First-principles data

DFT (r2SCAN) run on wurtzite gallium nitride, substitutional calcium on the gallium site complexed with a nitrogen-site vacancy, charge +2 (remark: such values missed their lab check, which had only other elements) finished: initial-state ΔEB(Ga 2p), defective minus perfect crystal, for a single atom 2.8 Å from the defect centre (lower signed value of 2 site types there) = 1.73 eV, initial-state Ga 2p core-level binding energy shift relative to the pristine crystal, averaged over 2 atoms at 2.8 Å from the defect center (higher value of 2 inequivalent site types at that distance) = 1.88 eV, Ga 2p binding energy shift relative to defect-free bulk in the initial-state approximation (single atom 3.1 Å from the defect centre) = 0.68 eV, initial-state EB(defective) − EB(pristine) for Ga 2p, averaged over 2 atoms 3.4 Å from the defect center = 0.46 eV